First-principles data

According to DFT-PBE, the (100) face of tetragonal SnSb (tin antimonide) in I-4m2 (thickness t = 11.9 Å) has a density of states N(E) averaged over approximately E_F ± 0.2 eV of 0.471 states/eV per atom.